DFT results

Calculations on the In_Cu–Pd_Cu defect pair in cubic Cu [Fm-3m, No. 225] (108-site supercell, 2.63 Å apart, on lattice sites 2.53 Å apart, sharing 4 host neighbours) with DFT (r2SCAN) yield a shortest Pd-Cu distance of 2.53 Å and a displacement of Pd off the lattice site of 0.06 Å.